Calculated properties

| Formula | Space group | Case | lab value | Functional | Remark | Result |
|---|---|---|---|---|---|---|
| MoTiHfN3 | #107 | - | - | DFT-PBEsol | - | atomic volume 10.3 Å³ per atom |
| Zr2HfSiO8 | #82 | - | - | MACE-MPA-0+D3(BJ) (machine-learned potential) | - | G_VRH 32.06 GPa; VRH-averaged elastic modulus E 91.61 GPa; C11 330.6 GPa; C12 223.3 GPa; C13 129.1 GPa; C33 320.1 GPa |
| ordered Sc0.8Ga0.2N | #139 | - | - | HSE06+D3(BJ)-ATM | - | calculated lowest direct bandgap 1.209 eV |
| Ta2NaKS6 | #123 | at 8 GPa | - | r2SCAN+D3(BJ) | - | atomic volume 20.6 Å³ per atom |
| Zn3CdSSe3 | #160 | - | - | DFT-r2SCAN | - | hole conductivity effective mass (directional harmonic mean) 0.320 m_e |
| WNbS4 | #8 | -3% uniaxial strain along [010] | - | GFN1-xTB (tight binding) | - | atomic volume 16.0 Å³ per atom |
| MnHf3Y4O14 | #166 | - | - | DFT-r2SCAN | - | maximum atom-resolved spin moment 2.940 μ_B |
| SbAlP2 | R3m | - | - | PET-MAD-S 1.6 (machine-learned potential) | - | lowest zone-center optical phonon frequency (negative if imaginary) 65.27 cm⁻¹ |
| Sn3GeSSe7 | - | two-dimensional structure, +2% biaxial strain in its plane | - | HSE06+D3(BJ) | - | calculated lowest direct bandgap 1.329 eV |
| WCo2Al | Fm-3m | spins ferromagnetic | - | DFT (LDA) | doubtful: it includes the strain energy of another functional's geometry | formation energy from the elements -0.22 eV per atom |
| hexagonal tungsten(VI) oxide | #191 | - | WO3 (phase not stated): Debye temperature = 380 K (1 to 55 K, calorimetric, heat capacity) | DFT-PBEsol | - | C33 595.0 GPa; C44 59.58 GPa; Hill-averaged Poisson ratio 0.241; speed of sound (longitudinal, polycrystalline) 7.306 km s⁻¹; polycrystalline transverse sound velocity 4.269 km s⁻¹; Debye temperature ΘD from the average sound velocity 570.5 K |
| GaB4N3As2 | #160 | - | - | PET-MAD-S 1.6 (machine-learned potential) | - | B0 188 GPa |